Simulation summary

The (100) face of Ir3W (space group Pmmn) (d_slab = 8.7 Å) was studied in PBEsol, where its workfunction equals 5.41 eV.
The (100) face of AlIn8 (space group I4/mmm) (d_slab = 5.1 Å) was studied in HSE06, where its workfunction equals 4.12 eV.
A (010) slab of V2Ti3C5 (~8 Å thick, outermost Ti replaced by Cr) was studied in r2SCAN (remark: doubtful), where its workfunction equals 4.44 eV.
The (100) surface of MgScHf (space group P4/nmm) (7.9 Å film) was studied in PBEsol, where its workfunction equals 3.33 eV.
Within HISS, the (010) face of WHf3C4 (space group C2/m) (d_slab = 8.0 Å) is found to have a workfunction of 3.37 eV.
A (11-20) film of Ta4SnC2P (about 8 Å thick (on the ordered crystal's own axes), with Al for the outermost Sn) was studied in HSE06, where its workfunction equals 4.09 eV.
The (11-20) face of ZnCuPt2 (space group R-3m) (d_slab = 4.1 Å) was studied in PBEsol, where its workfunction equals 4.96 eV.
The (10-10) face of AlAg2Y3 (space group P-3m1) (d_slab = 4.4 Å) was studied in TM, where its workfunction equals 3.10 eV.
The (001) face of PtIr2Ge4 (space group C2/m) (d_slab = 5.6 Å) was studied in r2SCAN, where its workfunction equals 4.58 eV.
A (110) slab of Pd2RuHf3 (~9 Å thick, outermost Pd replaced by Pt) was studied in r2SCAN, where its workfunction equals 4.02 eV.
A neutral missing carbon atom in a sheet of Ta3CSe3 (28 atoms per supercell) was studied in r2SCAN+D3(BJ), where its workfunction equals 4.92 eV.
The (100) face of Ga2PdPtLa (space group P4/nmm) (d_slab = 4.3 Å) was studied in r2SCAN, where its workfunction equals 3.12 eV.
Within HSE06, the (110) surface of TiCu2Al (space group Fm-3m) (8.4 Å film) is found to have a workfunction of 4.62 eV.
The (0001) face of In3ZrHf3 (space group P63/m) (d_slab = 7.5 Å) was studied in r2SCAN, where its workfunction equals 4.25 eV.
Within LDA, the (100) face of Al5Fe2Ti (space group I4/mmm) (d_slab = 9.8 Å) is found to have a workfunction of 4.31 eV.
Within optB88-vdW, the (100) face of Ga3IrCa (space group I4mm) (d_slab = 8.4 Å) is found to have a workfunction of 3.74 eV.
Within HSE06, the (110) face of InAgAuCa (space group F-43m) (d_slab = 4.9 Å) is found to have a workfunction of 3.02 eV.
The (010) face of Al2ZnPt3Zr3 (space group Amm2) (d_slab = 6.1 Å) was studied in HSE06, where its workfunction equals 3.71 eV.
Neutral titanium on the zirconium site (site 2 of 2) in a sheet of PdTiZr2Te8 (36 atoms per supercell) was studied in r2SCAN+D3(BJ), where its workfunction equals 4.86 eV.
The (010) surface of Co6GaAl5 (space group Cmmm) (6.0 Å film) was studied in LDA, where its workfunction equals 4.99 eV.
Within LDA, the (010) face of TiZrSiGe (space group Pm) (d_slab = 16.6 Å) is found to have a workfunction of 3.92 eV.
Within HSEsol, the (100) face of Pt2MgCa2 (space group Immm) (d_slab = 6.4 Å) is found to have a workfunction of 3.56 eV.
Within PBEsol, the (11-20) face of Co2Cu2In3Sb3 (space group P3m1) (d_slab = 8.3 Å) is found to have a workfunction of 4.45 eV.
A (111) film of YbTl3 (about 8 Å thick, with In for the outermost Tl) was studied in PBEsol, where its workfunction equals 3.75 eV.
The (11-20) face of Al4Ni2RhIr (space group R-3m) (d_slab = 8.3 Å) was studied in PBEsol, where its workfunction equals 4.93 eV.
The (001) face of InPd2 (space group Pnma) (d_slab = 12.4 Å) was studied in HSE12s (remark: doubtful), where its workfunction equals 4.25 eV.
Within r2SCAN, a (010) slab of Ga2Sr2BaSi2 (around 12 Å in thickness, indices relative to the ordered structure's axes, outermost Ba exchanged for Ca) is found to have a workfunction of 3.46 eV.
The (001) face of Rh2W (space group I41/amd) (d_slab = 5.7 Å) was studied in PBEsol, where its workfunction equals 4.98 eV.
The (110) face of PdPtMn2 (space group Pmmm) (d_slab = 8.9 Å) was studied in PBEsol (remark: not the ground state), where its workfunction equals 4.71 eV.
The (11-20) surface of Nb2W3Mo4 (space group P-3m1) (4.5 Å film) was studied in HSE06, where its workfunction equals 4.41 eV.
Within r2SCAN, the (100) surface of TiWO3 (space group C2/m) (10.4 Å film) is found to have a workfunction of 4.03 eV.
The (11-20) face of PtCo (space group R3m) (d_slab = 4.0 Å) was studied in r2SCAN, where its workfunction equals 4.67 eV.